{"compound": "a-SiO₂ with an OH site density of 4.1 sites/nm²", "system": "bis(ethylcyclopentadienyl)ruthenium adsorbed on a full inhibitor layer of (dimethylamino)trimethylsilane (bound by SiMe3(NMe2) + H* → SiC3H9* + C2H7N; 2.8 per nm²), 1.45 nm² cell", "method": "transition-state theory on optB88-vdW//r2SCAN+rVV10", "remark": "not checked against measurements; one patch of a glass that a learned potential made; the slab has a lower form; with estimated vibrations", "log10 of the rate constant of molecular desorption in s⁻¹ (150 °C)": 9.2, "log10 of the rate constant of molecular desorption in s⁻¹ (250 °C)": 11.0, "log10 of the rate constant of molecular desorption in s⁻¹ (350 °C)": 12.1}